1. ZrAsBr (P3m1, No. 156), nanosheet, 5 monolayers: PBE+D3(BJ) mean distance to the nearest neighbour 2.688 Å, height between the outermost atoms 28.28 Å, mean spacing of the layers 6.246 Å